| formula | symmetry | case | functional | remark | result |
|---|---|---|---|---|---|
| gas-phase reaction GeCl3(OH) → GeCl2(OH) + Cl | - | - | ωB97M-V//PBE0-D3(BJ) | - | bond dissociation enthalpy, ΔH_298 376.1 kJ/mol; ΔGr at 298 K and 1 bar 334 kJ/mol; ΔGr at 500 K and 1 bar 304 kJ/mol; ΔGr at 700 K and 1 bar 275 kJ/mol |
| 3-layer stack of WSi2N4 in AbBcBbA BcCaCcB CbBaBbC stacking | - | stacking written from the bottom layer up, anion sites capitalized | optB86b-vdW | not checked against measurements | V_2 − V_1 (mean electrostatic potential at each layer's atoms, layers numbered from the bottom) 142.8 mV; V_3 − V_2 (mean electrostatic potential at each layer's atoms, layers numbered from the bottom) -0.5 mV |
| 4H-silicon carbide | - | B-for-C substitution next to a Si-on-C antisite, 4H polytype, charge +1, C1 symmetry, atom: the defect's B, with 4 Si as neighbours | HSE06 at r2SCAN's lattice | - | highest local vibrational mode (LVM) frequency with only this atom allowed to move 800 cm-1 |
| the gas-phase ion-pair formation e⁻ + GeF2Br2 → GeF2Br⁺ + Br⁻ + e⁻ | - | - | B2GP-PLYP-D3(BJ)//ωB97X-D3(BJ) | not checked against measurements | thermochemical reaction threshold ΔE(0 K) 9.18 eV |
| In4PdCa | Cmcm, No. 63 | r2SCAN-relaxed structure, a < c < b | GGA-PBEsol | - | Sharvin conductance per unit area through the (001) plane 0.453 ×10¹⁵ S/m²; Sharvin conductance per unit area through the (100) plane 0.530 ×10¹⁵ S/m²; Sharvin conductance per unit area through the (010) plane 0.401 ×10¹⁵ S/m²; Sharvin conductance per unit area through the (110) plane 0.527 ×10¹⁵ S/m²; Sharvin conductance per unit area through the (101) plane 0.507 ×10¹⁵ S/m²; Sharvin conductance per unit area through the (011) plane 0.460 ×10¹⁵ S/m² |
| tetragonal barium titanium oxide | - | Na-for-Ba substitution, each chemical potential set to the energy per atom of the pure element | rev-vdW-DF2 with HSE06 band edges | the perfect host is probably unstable at 0 K; not checked against measurements | defect formation energy at mid-gap 3.87 eV; q minimizing the formation energy E_f(q) at EF = Eg/2 above the VBM -1 e |
| aqueous equilibrium [SiO(OH)3]⁻ + C6H5NO2 ⇌ [Si(C6H4NO2)(OH)4]⁻ | - | ligand, in any protonation state: picolinate | LC-ωPBE-D3(BJ)/SMD//B3LYP-D4 with no outer waters | not checked against measurements, and ωB97M-V/SMD's mean absolute error on binding constants is 8.1 log units | base-10 logarithm of the equilibrium constant at 25 °C -2.1 |
| bond scission of adsorbed CH3NH that gives CH3N* and H* on ruthenium (10-15) | - | - | harmonic transition-state theory on rev-vdW-DF2 | this method missed its lab check on barriers | log10 of the forward rate constant in s⁻¹ at 200 °C 5.4; log10 of the forward rate constant in s⁻¹ at 300 °C 6.8; log10 of the forward rate constant in s⁻¹ at 400 °C 7.8; log10 of the reverse rate constant in s⁻¹ at 300 °C, per site at unit coverages 3.5 |
| atomic H adsorbed on hydroxylated MgO(111), with 13.1 bridging OH per nm² | - | coverage 1.09 per nm² | r2SCAN+rVV10 | not checked against measurements; the program warned about an electronic state; a self-trapped state could be lower; the gap nearly closes, so it's sensitive to the cell and method | adsorption energy E_ads (negative = exothermic) -0.37 eV; E_ads (vs. ½ H2) 1.96 eV |
| amorphous ternary oxide containing indium and gallium in a mole ratio of 3 to 1 | - | O atom (bonded to 4 In at 2.11 to 2.34 Å), pristine structure from quench run 4 | r2SCAN with semicore states | such values missed their lab check; a learned potential made the glass | C_Q(¹⁷O) 3.02 MHz |
| the gas-phase ion-pair formation e⁻ + GaBrI → GaI⁺ + Br⁻ + e⁻ | - | - | B2GP-PLYP-D3(BJ)//ωB97X-D3(BJ) | not checked against measurements | thermochemical reaction threshold ΔE(0 K) 7.46 eV |
| tetragonal (P42/nmc) ZrO2 with Ca on 3.12% of the cation sites and compensating vacancies on 1.56% of the O sites | - | stress-free, one quasi-random Zr31CaO63 cell | LDA | not checked against measurements | mean optical dielectric constant 5.52 |
| low-cristobalite SiO2(101) (single-silanol coverage: 4.9 nm⁻²) | - | band of the bend of OH bonded to Si (the higher in wavenumber of 2 such; one mode per cell) at the reacting site before the step O-SiH2I* + H2O → O-SiH2(OH)* + HI (earlier: SiH2I2 binds at O-H and loses I as HI), 1.6 nm² supercell | rev-vdW-DF2 | such values missed their lab check in r2SCAN+rVV10 | ω_harm 901 cm-1 |
| a free-standing (010) film of 6 cation layers cut from polar orthorhombic (Pca21) ZrO2 | - | polar axis c, with 2 H2O taken up on each face per 27 Å² cell | r2SCAN on r2SCAN+rVV10 geometries | not checked against measurements | E − E_ref (ref.: bulk monoclinic P21/c with isolated H2O at 0 K) 4.8 meV per cation; relative energy of the parent bulk polymorph, referenced to bulk monoclinic P21/c 50.0 meV per cation |
| one Y atom on suspended single-layer 1H-NbS2 with two vertically aligned S vacancies, one per face | - | TS for passing through the sheet | rev-vdW-DF2 | - | distortion energy of the sheet 3.21 eV |
| reaction of H3PO4 with Ga(OH)F(H2O)–OGa(OH)2(H2O) (model compound for Ga2O3) that cleaves the Ga–O linkage in aqueous solution | - | extra explicit waters: 3, etchant: 1 M, path: new group binds to the metal first | LC-ωPBE-D3(BJ)/SMD//B3LYP-D4 | this method missed its lab check; the metal has fewer neighbors than in many solids, so may react far more easily than its film; the metal may hold too few waters; ωB97M-V's barriers on metals are below measured ones; forms with a further bridge, which can be much lower, were left out | Gibbs free energy barrier at 25 °C (largest rise from the reactants or any preceding minimum) 46.4 kJ/mol; decadic logarithm of the Eyring–Polanyi rate per bond in s⁻¹ at 25 °C with etchant at 1 mol dm⁻³ 4.7 |